Q: What does DFT (r2SCAN) give for Ga2Sc2InYN6 (Cm)?
A: The mean distance from the Ga site to its 6 nearest neighbours is 2.355 Å.

Q: What does DFT (PBEsol) give for CrGa2N3 (C2/m)?
A: The mean distance from the Ga site to its 6 nearest neighbours is 2.096 Å.

Task: estimate the hybrid DFT (HSE06) result for Ga2Si2O7 (C2/m).
Answer: mean distance from the Ga site to its 6 nearest neighbours 2.021 Å

Q: What does DFT (r2SCAN) give for Ga6AsP2Sb3 (C2/m)?
A: The mean distance from the Ga site to its 6 nearest neighbours is 2.751 Å.

Q: What does DFT (PBEsol) give for TaGaSr2O6 (C2/m)?
A: The mean distance from the Ga site to its 6 nearest neighbours is 1.982 Å.